Computed values

Q: What does transition-state theory with Eckart tunneling on ωB97M-V//ωB97X-D3(BJ) give for Br + Ta(CH₃)₃Cl₂ → HBr + Ta(CH₂)(CH₃)₂Cl₂ (abstraction, gas phase) (remark: not checked against measurements)?
A: The log10 of the per-collision reaction probability at 100 °C in the high-pressure limit is -8.2, the log10 of the per-collision reaction probability at 200 °C in the high-pressure limit is -6.8, the log10 of the per-collision reaction probability at 300 °C in the high-pressure limit is -5.9 and the log10 of the per-collision reaction probability at 400 °C in the high-pressure limit is -5.2.

Task: estimate the PBEsol on r2SCAN geometries result for Nb on Si's site (2.5 Å into the amorphous SiO2 from the electrode's outer plane; nearest its centre are Nb at 0.0 Å, O at 1.8 Å and O at 1.9 Å) in a stack of amorphous SiO2 between Ru(0001) electrodes with 1.1 more O per nm² (remark: atoms' shifts narrowly missed their lab check; one small model of the interface).
Answer: defect-induced Ru 3d core-level binding-energy shift without final-state effects, for an individual atom 3.2 Å from the defect centre -0.02 eV, defect-induced Si 2p core-level binding-energy shift without final-state effects, for an individual atom 3.3 Å from the defect centre 0.02 eV, defect-induced Si 2p core-level binding-energy shift without final-state effects, for an individual atom 3.5 Å from the defect centre -0.03 eV, defect-induced O 1s core-level binding-energy shift without final-state effects, for an individual atom 3.6 Å from the defect centre 0.14 eV, defect-induced Ru 3d core-level binding-energy shift without final-state effects, for an individual atom 3.7 Å from the defect centre -0.02 eV and defect-induced O 1s core-level binding-energy shift without final-state effects, for an individual atom 4.0 Å from the defect centre 0.08 eV

Q: What does BEEF-vdW on rev-vdW-DF2 geometries give for an ordered monolayer of the thiol C6H6S (R-SH → RS* + ½ H2, R = phenyl) on bare Rh(111) surface (4.02 molecules per square nanometre, with 2 in the computational cell) (remark: not checked against measurements)?
A: The substrate work function before coating is 5.36 eV.

Task: estimate the r²SCAN result for cadmium at the gallium position (CdGa) in zinc-blende GaP (F4̄3m) (ground-state configuration in each charge state) (remark: not checked against measurements).
Answer: diagonal component of the isotropic elastic dipole tensor, P11 = P22 = P33 (charge state -1, EF at VBM, positive for lattice expansion) 4.8 eV

Task: estimate the HISS result for carbon at the silicon position (CSi) in beta-Si₃N₄ (P6₃/m) (total magnetic moment 0 μB for q = -2 and 1 μB for q = -3) (remark: one charge is never the lowest (negative U); from an extrapolated curve; such values missed their lab check).
Answer: reorganization energy in charge state -3, from the optimized geometry of charge state -2 3.48 eV

Task: estimate the HSE06 result for strontium at the hafnium position (SrHf) in zircon-type HfSiO₄ (remark: the host's gap may be too narrow).
Answer: transition level (0/2-) above Ev 0.89 eV and transition level (0/2-) below Ec 6.35 eV

Task: estimate the rev-vdW-DF2//r2SCAN+rVV10 result for the reaction O-H* + FeCp2 → O-Fe(C5H5)* + CpH (first ligand exchange) on α-cristobalite SiO2(101) with 4.9 single silanols per nm² (1.63 nm² cell) (remark: r2SCAN+rVV10 missed its lab check on barriers; a higher saddle may lie on the way; a spin crossing wasn't calculated; a structure isn't fully relaxed; its electronic state is in doubt; the path was followed in a higher electronic state).
Answer: barrier height referenced to the adsorbed state 2.53 eV, ETS relative to separated reactants 1.91 eV, reverse activation energy from the adsorbed products 0.88 eV and overall energy barrier including desorption (largest rise from any state to a later one) 2.68 eV

Q: What does HSE06 give for the calcium-vacancy pair (CaAl–VAl) in w-AlN (total magnetic moment 2 μB for q = +2 and 1 μB for q = +1) (remark: the same atoms are lower as another defect)?
A: The generalized coordinate change ΔQ, charge states +2/+1 is 1.39 amu^½ Å and the largest single-atom relaxation between charge states +2 and +1 is 0.16 Å.